First-principles data

r2SCAN meta-GGA run on TiNbAl (Pnma) finished: interband contribution to ε2 at 0.5 eV = 58, interband contribution to ε2 at 0.75 eV = 51, interband contribution to ε2 at 1 eV = 42, interband contribution to ε2 at 1.25 eV = 36, interband contribution to ε2 at 1.5 eV = 30, interband contribution to ε2 at 2 eV = 27
r2SCAN meta-GGA run on ZrPt2Au (I-4m2) finished: interband contribution to ε2 at 0.5 eV = 0.66, interband contribution to ε2 at 0.75 eV = 3.9, interband contribution to ε2 at 1 eV = 6.0, interband contribution to ε2 at 1.25 eV = 8.1, interband contribution to ε2 at 1.5 eV = 13, interband contribution to ε2 at 2 eV = 18
r2SCAN meta-GGA run on La6CoIn2 (C2/m) finished: interband contribution to ε2 at 0.5 eV = 62, interband contribution to ε2 at 0.75 eV = 41, interband contribution to ε2 at 1 eV = 37, interband contribution to ε2 at 1.25 eV = 33, interband contribution to ε2 at 1.5 eV = 29, interband contribution to ε2 at 2 eV = 19
r2SCAN meta-GGA run on AuTaS2 (P6_3/mmc) finished: interband contribution to ε2 at 0.5 eV = 0.00, interband contribution to ε2 at 0.75 eV = 1.5, interband contribution to ε2 at 1 eV = 7.7, interband contribution to ε2 at 1.25 eV = 9.6, interband contribution to ε2 at 1.5 eV = 9.1, interband contribution to ε2 at 2 eV = 13